r²SCAN+rVV10 predicts that C₁₂H₈O₁₄Sr₂ in P-1, no. 2 has a Sr-site Vzz of -3.67 ×10²¹ V/m², an EFG asymmetry (Sr) of 0.48, a magnitude of the Sr quadrupole coupling constant of 27.1 MHz and a highest Sr NQR frequency of 4.43 MHz.
r²SCAN+U+rVV10 shifted to the HSE06 gap predicts that K2Mn3Br2Cl6 in R-3m has a n⊥c (λ = 589 nm) of 1.76 and an index of refraction for c-polarized light (589 nm) of 1.75.